Simulation summary

[r²SCAN] α-hafnium: energy of formation = 0.00 eV/atom
[r²SCAN] Th2Zn17 [R-3m]: energy of formation = -0.26 eV/atom
[HSEsol] Rb4LiSn8TeBr3Cl16 [#1]: energy of formation = -1.29 eV/atom
[r²SCAN+rVV10] As2S [#63]: energy of formation = -0.03 eV/atom